DFT results

Q: What does DFT (PBEsol) give for La4Ag2MgGa (R-3m)?
A: The volume per atom is 27.1 Å^3/atom.

Task: estimate the SevenNet-l3i5 (machine-learned potential) result for monoclinic ZnCd$_{2}$O$_{2}$Cl$_{2}$ (C2/m).
Answer: volume per atom 18.2 Å^3/atom